* SnSi6Ge7 [Cm], neutral Si vacancy (site 4 of 6), 42-atom cell, from the pure elements: PBEsol (remark: doubtful) energy of formation 2.24 eV
* LiSr4Fe3O12 [Im-3m], neutral Sr vacancy, 40-atom cell, from the pure elements: r2SCAN energy of formation 10.03 eV
* Sc2HfB6 [P6/mmm], neutral B vacancy, 27-atom cell, from the pure elements: AM05 (remark: doubtful: it includes the strain energy of another functional's geometry) energy of formation 3.86 eV
* GaAl5As4Sb2 [P2], neutral Ga-on-As antisite (site 1 of 3), 24-atom cell, from the pure elements: PBEsol (remark: doubtful) energy of formation 2.08 eV
* Ga6P3As2Sb [Cm], neutral Ga vacancy (site 1 of 6), 36-atom cell, from the pure elements: LDA (remark: doubtful: it includes the strain energy of another functional's geometry) energy of formation 3.45 eV
* NaHgSe [C2/m], neutral Hg vacancy, 24-atom cell, from the pure elements: TM (remark: doubtful: it includes the strain energy of another functional's geometry) energy of formation 0.89 eV
* ScNbPd6 [P4/mmm], neutral Nb vacancy, 32-atom cell, from the pure elements: PET-OMat-S (machine-learned potential) energy of formation 1.81 eV
* Zr5Sn3Si [P6_3/mcm], neutral Sn vacancy, 36-atom cell, from the pure elements: PET-OMAD-S (machine-learned potential) energy of formation 3.51 eV
* Rh4PtAl5 [P4/mmm], neutral Al vacancy (site 2 of 3), 40-atom cell, from the pure elements: r2SCAN energy of formation 1.95 eV
* Sc6PtCu5 [Cmmm], neutral interstitial H atom, 36-atom cell, from the pure elements: PBEsol energy of formation -0.52 eV
* La5In2As [I4/mcm], neutral As-on-In antisite, 32-atom cell, from the pure elements: PBEsol energy of formation -1.53 eV
* MgNi2Al [Fm-3m], neutral antisite Al on the Mg sublattice, 32-atom cell, from the pure elements: r²SCAN-L (remark: doubtful: it includes the strain energy of another functional's geometry) energy of formation -1.09 eV
* Ca4LaSe5 [I4/mmm], neutral Se vacancy (next to 2 Ca and 4 La), 30-atom cell, from the pure elements: LDA (remark: doubtful: it includes the strain energy of another functional's geometry) energy of formation 5.05 eV
* In6PAs5 [R3], neutral As-on-P antisite, 48-atom cell, from the pure elements: PBEsol energy of formation 0.01 eV
* RuAuZn2 [P4/mmm], neutral antisite Zn on the Au sublattice, 32-atom cell, from the pure elements: optPBE-vdW (remark: doubtful: it includes the strain energy of another functional's geometry) energy of formation -0.16 eV
* Mg4La2PtAg [Amm2], neutral La vacancy (next to 3 Ag and 10 Mg), 32-atom cell, from the pure elements: HSE06 (remark: doubtful: it includes the strain energy of another functional's geometry) energy of formation 2.01 eV